Calculated properties

When the (110) surface of Ru2GeSn [P4/mmm] (8.7 Å film) is calculated with optB88-vdW, the γ_surf is 1.14 J m⁻².
When the (001) facet of VMo2 [I4/mmm, No. 139] (18.4 Å film) is calculated with DFT-r2SCAN, the γ_surf is 3.83 J m⁻².
We ran r2SCAN+rVV10 on the (11-20) surface of Sr2NiCu3Si2 [P3m1] (6.1 Å film) and found that its γ_surf is 1.33 J m⁻².
We ran r2SCAN+D3(BJ) on the (100) facet of ordered Mg0.2Cd0.8Se [I-4, No. 82] (9.6 Å film) (remark: doubtful: it includes the strain energy of another functional's geometry) and found that its γ_surf is 0.80 J m⁻².
We ran r2SCAN+rVV10 on the (101) facet of TiZn [P4/mmm, No. 123] (13.5 Å film) and found that its γ_surf is 2.17 J m⁻².
We ran DFT-PBEsol on the (100) facet of Ba2MgB2S6 [C2/m, No. 12] (9.9 Å film) and found that its γ_surf is 0.46 J m⁻².
We ran DFT-PBEsol on the (10-10) facet of Fr2ThI6 [P-3m1, No. 164] (14.5 Å film) and found that its γ_surf is 0.07 J m⁻².
We ran r2SCAN+D3(BJ)-ATM on the (010) facet of Rb2SrSn2Se4 [C2/m, No. 12] (6.3 Å film) (remark: doubtful: it includes the strain energy of another functional's geometry) and found that its γ_surf is 0.45 J m⁻².
We ran DFT-HSE06 on the (100) facet of Mg3Ag3Zn2 [Immm, No. 71] (8.3 Å film) (remark: doubtful: it includes the strain energy of another functional's geometry) and found that its γ_surf is 0.98 J m⁻².
When the (110) facet of TaPd2Cu [P4/mmm, No. 123] (6.0 Å film) is calculated with rev-vdW-DF2 (remark: doubtful: it includes the strain energy of another functional's geometry), the γ_surf is 2.13 J m⁻².
When the (100) facet of ordered Cs0.5Li0.5I [P4/nmm, No. 129] (11.0 Å film) is calculated with DFT-PBEsol, the γ_surf is 0.12 J m⁻².
We ran EAM (force field) on the (110) facet of FeCo6Ni2 [Immm, No. 71] (9.3 Å film) and found that its γ_surf is 2.29 J m⁻².
We ran DFT-PBEsol on the (100) surface of HfCuGe2 [P4/nmm] (5.6 Å film) and found that its γ_surf is 1.93 J m⁻².
When the (010) facet of RuBiAs [P21/c, No. 14] (9.7 Å film) is calculated with r2SCAN+SOC (remark: doubtful: it includes the strain energy of another functional's geometry), the γ_surf is 0.89 J m⁻².
When the (100) facet of Sc4FeCo3 [I4/mmm, No. 139] (6.5 Å film) is calculated with DFT-r2SCAN, the γ_surf is 1.64 J m⁻².
When the (100) facet of Rb2AgAuH6 [I4/mmm, No. 139] (8.7 Å film) is calculated with HISS (remark: doubtful: it includes the strain energy of another functional's geometry), the γ_surf is 0.15 J m⁻².